Simulation summary

## Y2Bi12HfRuO24 [R-3]
DFT-r2SCAN results
modulus of rigidity (G): 28 GPa
modulus of elasticity in tension: 74 GPa

## calcium vanadium oxide Ca5V3O13 [P-6, No. 174]
r2SCAN+U results
modulus of rigidity (G): 31 GPa
modulus of elasticity in tension: 82 GPa